Calculated properties

When Al2SeTh2 [R-3m] is calculated with r2SCAN+rVV10, the cell volume per atom is 24.8 Å^3/atom.
We ran DFT (r2SCAN) on NbPt2 [Immm] and found that its bulk elastic modulus is 264 GPa.
When AlGeRe [I4mm] is calculated with r2SCAN+SOC, the E_g (r2SCAN+SOC) is 0.12 eV.
When Ca2Pd2Sr3 [C2/m] is calculated with DFT (r2SCAN), the interband part of Im ε(ω) at a photon energy of 3 eV is 4.5 and the interband part of Im ε(ω) at a photon energy of 5 eV is 2.9.
We ran hybrid DFT (HSE06) on HI [C2/c] and found that its calculated direct gap E_g^dir is 4.23 eV, its calculated E_gap with SO coupling is 3.99 eV and its calculated min. direct gap (incl. SOC) is 3.99 eV.
When In9Ru4Y11 [Cmmm] is calculated with DFT (r2SCAN), the In 5p PDOS per atom integrated over occupied states is 2.2 and the indium 5p band centre (filled states only, Fermi level at zero) is -2.18 eV.
When C2F5LaN4Sr3 [Cm] is calculated with DFT (r2SCAN), the mean atoms-in-molecules (AIM) charge on Sr is 1.68 e, the mean atoms-in-molecules (AIM) charge on La is 2.28 e, the mean atoms-in-molecules (AIM) charge on C is 1.69 e, the mean atoms-in-molecules (AIM) charge on N is -1.63 e and the mean atoms-in-molecules (AIM) charge on F is -0.84 e.
When AgO6PdPt2 [Cmmm] is calculated with DFT (r2SCAN), the formation energy per atom is -0.58 eV per atom.
When MnC4H4O4·4H2O [P-1] is calculated with r2SCAN+U+rVV10, the single-crystal elastic constant C44 is 15.4 GPa, the single-crystal elastic constant C55 is 16.3 GPa, the single-crystal elastic constant C66 is 15.5 GPa, the single-crystal elastic constant C14 is -9.4 GPa, the single-crystal elastic constant C15 is -11.8 GPa and the single-crystal elastic constant C16 is 14.8 GPa.
We ran DFT (r2SCAN) on GaLa [Pm-3m] and found that its average Bader volume of La is 24.8 Å³ and its average Bader volume of Ga is 28.9 Å³.
When Al8CaSr3 [R3m] is calculated with DFT (r2SCAN), the hyperbolic window width is 0.00 eV and the average interband dielectric loss factor ε″ over the 800–2500 nm band is 33.
When FeKP [P4/nmm] is calculated with r2SCAN+rVV10, the EFG V_zz (K) is -1.05 ×10²¹ V/m², the asymmetry parameter η of the K EFG tensor is 0.10, the magnitude of e²qQ/h at the K site is 1.53 MHz, the K NQR frequency ν_NQR (highest line) is 0.765 MHz, the EFG V_zz (Fe) is 3.16 ×10²¹ V/m² and the asymmetry parameter η of the Fe EFG tensor is 0.08.
When As2Hf3Zr2 [C2/m] is calculated with DFT (r2SCAN), the interband part of Im ε(ω) at a photon energy of 3 eV is 13 and the interband part of Im ε(ω) at a photon energy of 5 eV is 10.
We ran DFT (r2SCAN) on InLa2Pt3Zn4 [P-4m2] and found that its lanthanum 5d density of states at the Fermi energy per eV per lanthanum atom is 0.92, its lanthanum 4f density of states at the Fermi energy per eV per lanthanum atom is 0.12, its platinum 5d density of states at the Fermi energy per eV per platinum atom is 0.23, its zinc 3d density of states at the Fermi energy per eV per zinc atom is 0.010, its indium 5s density of states at the Fermi energy per eV per indium atom is 0.10 and its indium 5p density of states at the Fermi energy per eV per indium atom is 0.67.
We ran DFT (r2SCAN) on Ru3Sn5Y2 [Ibam] and found that its bare plasma frequency ω_pl is 1.36 eV, its square root of the mean-square Fermi velocity is 2.60 ×10⁵ m/s, its ρλ is 74.4 ×10⁻¹⁶ Ω m², its minimum plasma frequency is 0.99 eV, its plasma frequency along the direction where it is highest is 1.61 eV and its product of bulk resistivity and mean free path (ρ_0λ) along the optimal axis is 55.2 ×10⁻¹⁶ Ω m².
When La2OSb [P4/nmm] is calculated with r2SCAN+rVV10, the interband part of Im ε(ω) at a photon energy of 3 eV is 9.2 and the interband part of Im ε(ω) at a photon energy of 5 eV is 6.3.
When NiSnZn [P4/nmm] is calculated with DFT (r2SCAN), the interband part of Im ε(ω) at a photon energy of 0.5 eV is 32, the interband part of Im ε(ω) at a photon energy of 0.75 eV is 33, the interband part of Im ε(ω) at a photon energy of 1 eV is 22, the interband part of Im ε(ω) at a photon energy of 1.25 eV is 15, the interband part of Im ε(ω) at a photon energy of 1.5 eV is 13 and the interband part of Im ε(ω) at a photon energy of 2 eV is 16.
When AuGe3Te4Y8 [R-3m] is calculated with r2SCAN+rVV10, the reflectivity for light of wavelength 450 nm is 35 %, the reflectivity for light of wavelength 550 nm is 35 %, the reflectivity for light of wavelength 633 nm is 37 % and the reflectivity for light of wavelength 650 nm is 37 %.
We ran r2SCAN+rVV10 on CsAg2IBr2 [P21/m] and found that its cell volume per atom is 33.5 Å^3/atom.
When Lu5Y11O24 [P1] is calculated with hybrid DFT (HSE06), the calculated electronic band gap is 5.58 eV.
We ran DFT (r2SCAN) on AgAl3La12 [P4/mmm] and found that its EFG V_zz (Ag) is 0.34 ×10²¹ V/m² and its asymmetry parameter η of the Ag EFG tensor is 0.00.
When TiVMo2 [F-43m] is calculated with DFT (r2SCAN), the cell volume per atom is 15.3 Å^3/atom.
When K3OsH7 [Fmm2] is calculated with DFT (r2SCAN), the hole mass along the b-axis is 8.3 m_e, the c-axis hole effective mass is 29 m_e and the hole eff. mass (a direction) is 34 m_e.
We ran DFT (r2SCAN) on Ru5Sc4Ti [P4/mmm] and found that its Sc 3d PDOS per atom integrated over occupied states is 1.8, its scandium 3d band centre (filled states only, Fermi level at zero) is -1.83 eV, its Ti 3d PDOS per atom integrated over occupied states is 2.7, its titanium 3d band centre (filled states only, Fermi level at zero) is -2.09 eV, its Ru 4d PDOS per atom integrated over occupied states is 7.5 and its ruthenium 4d band centre (filled states only, Fermi level at zero) is -1.82 eV.